Simulation summary

We ran r²SCAN+rVV10 shifted to the HSE06 gap on La[B(OH)$_4$](SO$_4$)·H$_2$O (P$\bar{1}$) and found that its photon energy at which the direct absorption coefficient reaches 1 μm⁻¹ is 7.87 eV, its calculated absorption onset energy minus bandgap is 0.12 eV, its photon energy at which the direct absorption coefficient reaches 10 μm⁻¹ is 8.02 eV, its direct absorption coefficient at 589 nm is 0.00 per μm and its ideal solar conversion efficiency of a 0.5 micron thick PV cell without phonon-assisted absorption is 0.0 %.
We ran r²SCAN+rVV10 shifted to the HSE06 gap on C$_{12}$H$_{16}$N$_6$NiO$_2$S$_2$ (P$\bar{1}$) and found that its photon energy at which the direct absorption coefficient reaches 1 μm⁻¹ is 3.33 eV, its calculated absorption onset energy minus bandgap is 0.10 eV, its photon energy at which the direct absorption coefficient reaches 10 μm⁻¹ is 4.87 eV, its direct absorption coefficient at 589 nm is 0.00 per μm and its ideal solar conversion efficiency of a 0.5 micron thick PV cell without phonon-assisted absorption is 1.9 %.
When C$_8$H$_9$BCuF$_6$N$_4$ (P4/nbm) is calculated with r²SCAN+rVV10 shifted to the HSE06 gap, the photon energy at which the direct absorption coefficient reaches 1 μm⁻¹ is 4.34 eV, the calculated absorption onset energy minus bandgap is 0.49 eV, the photon energy at which the direct absorption coefficient reaches 10 μm⁻¹ is 4.43 eV, the direct absorption coefficient at 589 nm is 0.00 per μm and the ideal solar conversion efficiency of a 0.5 micron thick PV cell without phonon-assisted absorption is 0.0 %.
We ran r²SCAN+rVV10 shifted to the HSE06 gap on Br1 F2 Hg1 Tl1 (P2$_1$/m) and found that its photon energy at which the direct absorption coefficient reaches 1 μm⁻¹ is 2.84 eV, its calculated absorption onset energy minus bandgap is 0.27 eV, its photon energy at which the direct absorption coefficient reaches 10 μm⁻¹ is 3.61 eV, its direct absorption coefficient at 589 nm is 0.00 per μm and its ideal solar conversion efficiency of a 0.5 micron thick PV cell without phonon-assisted absorption is 5.7 %.
We ran r²SCAN shifted to the HSE06 gap on O9 Se1 Th1 V2 (Pbcm) and found that its photon energy at which the direct absorption coefficient reaches 1 μm⁻¹ is 3.73 eV, its calculated absorption onset energy minus bandgap is 0.09 eV, its photon energy at which the direct absorption coefficient reaches 10 μm⁻¹ is 4.38 eV, its direct absorption coefficient at 589 nm is 0.00 per μm and its ideal solar conversion efficiency of a 0.5 micron thick PV cell without phonon-assisted absorption is 0.5 %.
We ran r²SCAN+rVV10 shifted to the HSE06 gap on Rb$_3$TlCl$_6$ (rubidium thallium chloride) (P2$_1$/c) and found that its photon energy at which the direct absorption coefficient reaches 1 μm⁻¹ is 3.80 eV, its calculated absorption onset energy minus bandgap is 0.23 eV, its photon energy at which the direct absorption coefficient reaches 10 μm⁻¹ is 4.08 eV, its direct absorption coefficient at 589 nm is 0.00 per μm and its ideal solar conversion efficiency of a 0.5 micron thick PV cell without phonon-assisted absorption is 0.3 %.
When C$_{14}$H$_8$CuN$_4$S$_2$ (C2/c) is calculated with r²SCAN+rVV10 shifted to the HSE06 gap, the photon energy at which the direct absorption coefficient reaches 1 μm⁻¹ is 3.01 eV, the calculated absorption onset energy minus bandgap is 0.05 eV, the photon energy at which the direct absorption coefficient reaches 10 μm⁻¹ is 4.95 eV, the direct absorption coefficient at 589 nm is 0.00 per μm and the ideal solar conversion efficiency of a 0.5 micron thick PV cell without phonon-assisted absorption is 2.7 %.
When C$_{12}$H$_{11}$FO$_4$S (P$\bar{1}$) is calculated with r²SCAN+rVV10 shifted to the HSE06 gap, the photon energy at which the direct absorption coefficient reaches 1 μm⁻¹ is 4.57 eV, the calculated absorption onset energy minus bandgap is 0.07 eV, the photon energy at which the direct absorption coefficient reaches 10 μm⁻¹ is 4.65 eV, the direct absorption coefficient at 589 nm is 0.00 per μm and the ideal solar conversion efficiency of a 0.5 micron thick PV cell without phonon-assisted absorption is 0.0 %.
When Fr2Li3Br5 (C2/m) is calculated with r²SCAN+rVV10 shifted to the HSE06 gap, the photon energy at which the direct absorption coefficient reaches 1 μm⁻¹ is 5.44 eV, the calculated absorption onset energy minus bandgap is 0.12 eV, the photon energy at which the direct absorption coefficient reaches 10 μm⁻¹ is 6.62 eV, the direct absorption coefficient at 589 nm is 0.00 per μm and the ideal solar conversion efficiency of a 0.5 micron thick PV cell without phonon-assisted absorption is 0.0 %.
When Bi1 F1 O3 S1 (P2$_1$/m) is calculated with r²SCAN shifted to the HSE06 gap+SOC, the photon energy at which the direct absorption coefficient reaches 1 μm⁻¹ is 3.62 eV, the calculated absorption onset energy minus bandgap is 0.05 eV, the photon energy at which the direct absorption coefficient reaches 10 μm⁻¹ is 4.72 eV, the direct absorption coefficient at 589 nm is 0.00 per μm and the ideal solar conversion efficiency of a 0.5 micron thick PV cell without phonon-assisted absorption is 0.8 %.
We ran r²SCAN shifted to the HSE06 gap on CsK2MgF5 (Immm) and found that its photon energy at which the direct absorption coefficient reaches 1 μm⁻¹ is 8.32 eV, its calculated absorption onset energy minus bandgap is 0.11 eV, its photon energy at which the direct absorption coefficient reaches 10 μm⁻¹ is 9.21 eV, its direct absorption coefficient at 589 nm is 0.00 per μm and its ideal solar conversion efficiency of a 0.5 micron thick PV cell without phonon-assisted absorption is 0.0 %.
We ran r²SCAN+U shifted to the HSE06 gap on Co1 Cs1 H1 O10 P3 (C2) and found that its photon energy at which the direct absorption coefficient reaches 1 μm⁻¹ is 2.98 eV, its calculated absorption onset energy minus bandgap is 0.02 eV, its photon energy at which the direct absorption coefficient reaches 10 μm⁻¹ is 3.32 eV, its direct absorption coefficient at 589 nm is 0.00 per μm and its ideal solar conversion efficiency of a 0.5 micron thick PV cell without phonon-assisted absorption is 4.7 %.
When K$_2$SrPa$_2$O$_7$ (potassium strontium protactinium oxide) (I4/mmm) is calculated with r²SCAN shifted to the HSE06 gap+SOC, the photon energy at which the direct absorption coefficient reaches 1 μm⁻¹ is 5.15 eV, the calculated absorption onset energy minus bandgap is 0.47 eV, the photon energy at which the direct absorption coefficient reaches 10 μm⁻¹ is 5.97 eV, the direct absorption coefficient at 589 nm is 0.00 per μm and the ideal solar conversion efficiency of a 0.5 micron thick PV cell without phonon-assisted absorption is 0.0 %.
We ran r²SCAN+U shifted to the HSE06 gap on Ni1 O8 S2 Sn1 (C2/m) and found that its photon energy at which the direct absorption coefficient reaches 1 μm⁻¹ is 5.07 eV, its calculated absorption onset energy minus bandgap is 0.07 eV, its photon energy at which the direct absorption coefficient reaches 10 μm⁻¹ is 5.82 eV, its direct absorption coefficient at 589 nm is 0.00 per μm and its ideal solar conversion efficiency of a 0.5 micron thick PV cell without phonon-assisted absorption is 0.0 %.
When KLaSi(CN2)4 (P21212) is calculated with r²SCAN shifted to the HSE06 gap, the photon energy at which the direct absorption coefficient reaches 1 μm⁻¹ is 5.32 eV, the calculated absorption onset energy minus bandgap is 0.09 eV, the photon energy at which the direct absorption coefficient reaches 10 μm⁻¹ is 5.48 eV, the direct absorption coefficient at 589 nm is 0.00 per μm and the ideal solar conversion efficiency of a 0.5 micron thick PV cell without phonon-assisted absorption is 0.0 %.
We ran r²SCAN+rVV10 shifted to the HSE06 gap on C$_3$H$_{11}$AlOSi (C2/c) and found that its photon energy at which the direct absorption coefficient reaches 1 μm⁻¹ is 6.90 eV, its calculated absorption onset energy minus bandgap is 0.29 eV, its photon energy at which the direct absorption coefficient reaches 10 μm⁻¹ is 7.30 eV, its direct absorption coefficient at 589 nm is 0.00 per μm and its ideal solar conversion efficiency of a 0.5 micron thick PV cell without phonon-assisted absorption is 0.0 %.
We ran r²SCAN shifted to the HSE06 gap+SOC on Bi1 I1 Na2 O6 (P2$_1$/c) and found that its photon energy at which the direct absorption coefficient reaches 1 μm⁻¹ is 3.23 eV, its calculated absorption onset energy minus bandgap is 0.65 eV, its photon energy at which the direct absorption coefficient reaches 10 μm⁻¹ is 3.39 eV, its direct absorption coefficient at 589 nm is 0.00 per μm and its ideal solar conversion efficiency of a 0.5 micron thick PV cell without phonon-assisted absorption is 2.0 %.
When InNb(PO4)2 (C2/m) is calculated with r²SCAN shifted to the HSE06 gap, the photon energy at which the direct absorption coefficient reaches 1 μm⁻¹ is 2.96 eV, the calculated absorption onset energy minus bandgap is 0.23 eV, the photon energy at which the direct absorption coefficient reaches 10 μm⁻¹ is 4.26 eV, the direct absorption coefficient at 589 nm is 0.00 per μm and the ideal solar conversion efficiency of a 0.5 micron thick PV cell without phonon-assisted absorption is 5.3 %.
We ran r²SCAN shifted to the HSE06 gap on RaGaAlO$_4$ (radium gallium aluminum oxide) (P321) and found that its photon energy at which the direct absorption coefficient reaches 1 μm⁻¹ is 5.12 eV, its calculated absorption onset energy minus bandgap is 0.20 eV, its photon energy at which the direct absorption coefficient reaches 10 μm⁻¹ is 5.87 eV, its direct absorption coefficient at 589 nm is 0.00 per μm and its ideal solar conversion efficiency of a 0.5 micron thick PV cell without phonon-assisted absorption is 0.0 %.
When Cs3 I4 N1 O3 Zn1 (Pnma) is calculated with r²SCAN+rVV10 shifted to the HSE06 gap, the photon energy at which the direct absorption coefficient reaches 1 μm⁻¹ is 4.57 eV, the calculated absorption onset energy minus bandgap is 0.10 eV, the photon energy at which the direct absorption coefficient reaches 10 μm⁻¹ is 5.24 eV, the direct absorption coefficient at 589 nm is 0.00 per μm and the ideal solar conversion efficiency of a 0.5 micron thick PV cell without phonon-assisted absorption is 0.0 %.
We ran r²SCAN+rVV10 shifted to the HSE06 gap on F10 Nb1 P1 (P$\bar{1}$) and found that its photon energy at which the direct absorption coefficient reaches 1 μm⁻¹ is 6.87 eV, its calculated absorption onset energy minus bandgap is 0.10 eV, its photon energy at which the direct absorption coefficient reaches 10 μm⁻¹ is 7.85 eV, its direct absorption coefficient at 589 nm is 0.00 per μm and its ideal solar conversion efficiency of a 0.5 micron thick PV cell without phonon-assisted absorption is 0.0 %.
When Cs$_2$La$_2$Ti$_3$O$_{10}$ (cesium lanthanum titanium oxide) (Fmm2) is calculated with r²SCAN shifted to the HSE06 gap, the photon energy at which the direct absorption coefficient reaches 1 μm⁻¹ is 4.12 eV, the calculated absorption onset energy minus bandgap is 0.58 eV, the photon energy at which the direct absorption coefficient reaches 10 μm⁻¹ is 4.78 eV, the direct absorption coefficient at 589 nm is 0.00 per μm and the ideal solar conversion efficiency of a 0.5 micron thick PV cell without phonon-assisted absorption is 0.1 %.
We ran r²SCAN shifted to the HSE06 gap on Ca$_2$MgWO$_6$ (calcium magnesium tungsten oxide) (I4/m) and found that its photon energy at which the direct absorption coefficient reaches 1 μm⁻¹ is 4.88 eV, its calculated absorption onset energy minus bandgap is 0.17 eV, its photon energy at which the direct absorption coefficient reaches 10 μm⁻¹ is 5.05 eV, its direct absorption coefficient at 589 nm is 0.00 per μm and its ideal solar conversion efficiency of a 0.5 micron thick PV cell without phonon-assisted absorption is 0.0 %.
When BiTaO4 (P-1) is calculated with r²SCAN shifted to the HSE06 gap, the photon energy at which the direct absorption coefficient reaches 1 μm⁻¹ is 4.45 eV, the calculated absorption onset energy minus bandgap is 0.25 eV, the photon energy at which the direct absorption coefficient reaches 10 μm⁻¹ is 4.76 eV, the direct absorption coefficient at 589 nm is 0.00 per μm and the ideal solar conversion efficiency of a 0.5 micron thick PV cell without phonon-assisted absorption is 0.0 %.